The (010) surface of BaMnF4 in Cmc21 (15.1 Å film) was studied in PBEsol (remark: not the ground state), where its highest spin magnetic moment among all atomic sites equals 4.271 μB.